compound	system	method	remark	result
amorphous InGaZnO4 (cooled at 270 K/ps)	O atom (of a hydroxyl; neighbours Ga at 1.87 Å (which has 4 O), Zn at 2.09 Å (5 O), Ga at 2.29 Å (5 O); H at 0.980 Å; 0.98 Å from the defect) at interstitial H (charge -1; as a hydroxyl; nearest metals Ga at 2.3 Å, Ga at 2.3 Å, Zn at 2.4 Å, Zn at 2.5 Å and In at 3.2 Å)	LAK on r2SCAN geometries	such values missed their lab check; a learned potential made the glass; metals trap two of the electrons, and in HSE06 such forms are almost never as stable as charge +1; includes a lasting rearrangement of the glass	quadrupole coupling C_Q of ¹⁷O -5.07 MHz; field-gradient asymmetry η 0.69
a-In–Ga–Zn–O with cation ratio In:Ga:Zn = 4:2:3	O atom (bonded to 1 In, 1 Ga and 2 Zn at 1.96 to 2.13 Å), pristine structure from quench run 6	LAK on r2SCAN geometries	such values missed their lab check; a learned potential made the glass	quadrupole coupling C_Q of ¹⁷O 1.71 MHz
a-In–Ga–Zn–O with cation ratio In:Ga:Zn = 3:1:2	O atom (bonded to 4 Zn; 3.00 Å from the defect) at interstitial H (charge -1; as a hydroxyl; nearest metals Zn at 2.4 Å, Zn at 2.4 Å, Zn at 2.5 Å, In at 2.8 Å and In at 2.9 Å)	HSE06 on r2SCAN geometries	such values missed their lab check; a learned potential made the glass; metals trap two of the electrons, and in HSE06 such forms are almost never as stable as charge +1	quadrupole coupling C_Q of ¹⁷O -1.34 MHz
amorphous In-Ga-Zn oxide (In:Ga:Zn = 3:1:1)	O atom (bonded to 3 In and 1 Zn at 2.11 to 2.23 Å), defect-free, quenched sample 4	r2SCAN	such values missed their lab check; a learned potential made the glass	quadrupole coupling C_Q of ¹⁷O 2.40 MHz; field-gradient asymmetry η 0.62
amorphous In-Ga-Zn oxide (In:Ga:Zn = 5:1:3)	O atom (bonded to 2 In and 2 Zn; 3.54 Å from the defect) at interstitial H (charge -1; as H on metal; nearest metals In at 1.8 Å, Zn at 1.9 Å, In at 2.3 Å, Ga at 2.5 Å and Zn at 3.4 Å)	HSE06 on r2SCAN geometries	such values missed their lab check; a learned potential made the glass; usually not the lowest form at this charge; the sign means little, as η is near 1	quadrupole coupling C_Q of ¹⁷O 2.39 MHz
a-In–Ga–Zn–O with cation ratio In:Ga:Zn = 10:1:1	O atom (bonded to 2 In and 1 Ga at 1.92 to 2.13 Å), pristine structure from quench run 2	r2SCAN with semicore states	such values missed their lab check; a learned potential made the glass	quadrupole coupling C_Q of ¹⁷O 4.90 MHz
a-In–Ga–Zn–O with cation ratio In:Ga:Zn = 3:2:1	O atom (bonded to 2 In, 1 Ga and 1 Zn; 2.64 Å from the defect) at interstitial H (charge +1; as a hydroxyl; nearest metals In at 2.4 Å, In at 2.6 Å, Ga at 2.6 Å, Ga at 2.6 Å and Zn at 2.7 Å)	HSE06 on r2SCAN geometries	such values missed their lab check; a learned potential made the glass	quadrupole coupling C_Q of ¹⁷O -3.28 MHz
a-In–Ga–Zn–O with cation ratio In:Ga:Zn = 1:4:1	O atom (bonded to 1 In, 1 Ga and 2 Zn at 1.87 to 2.17 Å), pristine structure from quench run 2	HSE06 on r2SCAN geometries	such values missed their lab check; a learned potential made the glass	quadrupole coupling C_Q of ¹⁷O -3.71 MHz
non-crystalline In-Ga oxide of metal composition In:Ga = 1:1	O atom (bonded to 2 In and 1 Ga; 2.98 Å from the defect) at an O vacancy holding one H (charge +1; as H on metal; the missing O was bonded to 2 In and 2 Ga; nearest metals In at 2.2 Å, Ga at 2.4 Å, Ga at 2.4 Å, In at 2.8 Å and Ga at 3.4 Å)	r2SCAN	such values missed their lab check; a learned potential made the glass	quadrupole coupling C_Q of ¹⁷O -4.64 MHz; field-gradient asymmetry η 0.83
a-In–Ga–Zn–O with cation ratio In:Ga:Zn = 5:1:6	O atom (bonded to 2 In and 1 Zn; 3.57 Å from the defect) at an O vacancy (charge 0; the missing O was bonded to 1 In, 1 Ga and 2 Zn; nearest metals Ga at 1.7 Å, In at 1.8 Å, Zn at 1.9 Å, Zn at 2.8 Å and Zn at 2.9 Å)	LAK on r2SCAN geometries	such values missed their lab check; a learned potential made the glass	quadrupole coupling C_Q of ¹⁷O 4.57 MHz
a-In–Ga–Zn–O with cation ratio In:Ga:Zn = 1:1:4	O atom (bonded to 1 In and 3 Zn; 3.00 Å from the defect) at an O vacancy holding one H (charge -1; as H on metal; the missing O was bonded to 1 In, 1 Ga and 2 Zn; nearest metals Zn at 1.6 Å, In at 1.6 Å, Zn at 2.1 Å, Zn at 2.4 Å and Ga at 2.9 Å)	HSE06 on r2SCAN geometries	such values missed their lab check; a learned potential made the glass; it may ionize in a larger cell; metals trap two of the electrons, and in HSE06 such forms are almost never as stable as charge +1	quadrupole coupling C_Q of ¹⁷O -1.07 MHz
a-In–Ga–Zn–O with cation ratio In:Ga:Zn = 1:1:2	O atom (bonded to 2 In and 2 Zn; 3.36 Å from the defect) at an O vacancy (charge +2; the missing O was bonded to 1 Ga and 2 Zn; nearest metals Zn at 2.4 Å, Zn at 2.5 Å, Ga at 3.0 Å, Zn at 3.6 Å and Zn at 3.6 Å)	HSE06 on r2SCAN geometries	such values missed their lab check; a learned potential made the glass	quadrupole coupling C_Q of ¹⁷O 2.20 MHz